First-principles data

Formula & System & Functional & Remark & Gibbs energy of activation at 25 °C taken as the largest increase from the reactants or any preceding minimum [kJ mol⁻¹] & Base-10 logarithm of the per-bond Eyring rate in s⁻¹ at 25 °C and an etchant concentration of 1 mol L⁻¹ \\
\hline
scission of the Si-N bond of Si(NH$_{2}$)F$_{2}$-NHSiH$_{3}$ (a Si3N4 model cluster) by OH⁻ in aqueous solution & associative pathway, 3 additional explicit waters, etchant concentration 1 mol/L & ωB97M-V/SMD//B3LYP-D4 & this method missed its lab check; ωB97M-V's Si-N barriers are far below those from measured etch rates & 52.2 & 3.6 \\
Si-N bond breaking by HF(aq) in a cluster model of polysilazane or H-rich silicon nitride (SiH(NH$_{2}$)$_{2}$-NHSiH$_{3}$) & associative pathway, 3 additional explicit waters, etchant concentration 1 mol/L & ωB97M-V/C-PCM//B3LYP-D4 & this method missed its lab check; probably overstates the barrier, as another protonated group would leave first; ωB97M-V's Si-N barriers are far below those from measured etch rates & 68.1 & 0.9 \\